Within r²SCAN+rVV10, restructured a-SiO<sub>2</sub> with F after adsorption of 4.1 HF molecules per nm² (1.45 nm² cell) (remark: a rebuilt layer, which a real surface needn't reach; one patch of a glass that a learned potential made) is found to have a lowest unoccupied level of the slab's upper half (relative to vacuum) of -2.48 eV.